Computed values

Experimentally, the (110) surface of CdTe (F-43m) has an ionisation energy of 5.78 eV ((110) face, photothreshold). HSE06@PBE predicts that zinc blende cadmium telluride(110) [F-43m, #216] (slab thickness = 4.6 Å) has an ionization potential of 5.8 eV.

HSEsol gives alpha-germanium monotelluride(11-20) (slab thickness = 10.4 Å) an ionization potential of 5.0 eV.

DFT (PBE) predicts that the (111) surface of calcium chloride (CaCl<sub>2</sub>) [Fm-3m, #225] (slab thickness = 7.6 Å) has an ionization potential of 7.4 eV.

r²SCAN+D3(BJ)-ATM gives ordered Sc<sub>0.75</sub>In<sub>0.25</sub>N(110) [P4/mmm, #123] (slab thickness = 6.8 Å) an ionization potential of 4.0 eV.

DFT (PBE) predicts that Al<sub>4</sub>GeO<sub>8</sub>(001) [C2/m, #12] (slab thickness = 22.8 Å) has an ionization potential of 6.6 eV.

DFT (PBEsol) predicts that the (10-10) surface of tin carbide (SnC) [P6<sub>3</sub>mc, #186] (H-terminated 9.2 Å slab) has an ionization potential of 4.5 eV.

rev-vdW-DF2 predicts that a free-standing 2D crystal of ordered Sn<sub>0.5</sub>Ge<sub>0.5</sub>Bi<sub>2</sub>Te<sub>4</sub> [Cm, #8] (1-layer) (remark: doubtful) has an ionization potential of 5.3 eV.

optB88-vdW predicts that a free-standing 2D crystal of ordered In<sub>0.5</sub>Ga<sub>0.5</sub>S<sub>0.5</sub>Se<sub>0.5</sub> [P3m1, #156] (number of layers: 4) (remark: doubtful) has an ionization potential of 5.6 eV.

HSE06@PBE gives cubic boron nitride(110) (slab thickness = 6.4 Å) an ionization potential of 7.5 eV.

HSE06@PBE predicts that the (11-20) surface of lanthanum yttrium oxide (LaYO<sub>3</sub>) [P3m1, #156] (slab thickness = 7.6 Å) has an ionization potential of 5.4 eV.

DFT (PBEsol) gives the (11-20) surface of InGaNAs [P3m1] (7.5 Å film) an ionization potential of 5.1 eV.

As measured, SnS2 (P-3m1) has an ionisation energy of 6.44 eV (single crystal, 300 K, slight surface contamination, possible band bending, XPS). r²SCAN+D3(BJ) gives a free-standing 2D crystal of 4H-tin(IV) sulfide [P6<sub>3</sub>mc, #186] (number of layers: 3) an ionization potential of 7.0 eV.

Measurements on CaF2 (Fm-3m) find an ionisation energy of 11.96 eV (printed as work function, counted from valence band top). HSE06@PBE gives cotunnite-type calcium fluoride(010) (slab thickness = 5.5 Å) an ionization potential of 10.3 eV.

DFT (LDA) gives a sheet of ScNbN2Br2 [Pmm2] (1 layer) (remark: doubtful) an ionization potential of 7.1 eV.

DFT (PBEsol) predicts that wurtzite cuprous chloride(10-10) (slab thickness = 6.6 Å) (remark: doubtful: the cells may differ in a second way, such as a distortion that only some of them made, so their differences needn't come from the stated change) has an ionization potential of 5.2 eV.

vdW-DF-C09 gives a sheet of Hf2ZrS3Se3 [Cm] (1 layer) (remark: doubtful) an ionization potential of 5.8 eV.